Calculated properties

Formula, Symmetry, Theory, Surface formation energy [J m-2]
Zr3TiN4(01-18), R-3m, r2SCAN, 1.51